{"formula": "AlF3", "case": "recoiling F atom, α-AlF3 structure, bonded to 2 Al, 176-atom cell at 0 K, kicked along [0.7 0.3 -1 0.95], 28° from pointing at a bonded neighbour, on a line that passes 0.8 Å from the F atom 5.0 Å ahead", "xc": "r2SCAN molecular dynamics", "remark": "not checked against measurements; from the kinematics of one head-on collision with a free atom", "threshold H ion energy for any lasting displacement damage [eV]": 214, "threshold He ion energy for any lasting displacement damage [eV]": 71.3, "threshold B ion energy for any lasting displacement damage [eV]": 44.3, "threshold F ion energy for any lasting displacement damage [eV]": 41.0, "threshold Ar ion energy for any lasting displacement damage [eV]": 46.9, "threshold As ion energy for any lasting displacement damage [eV]": 63.5}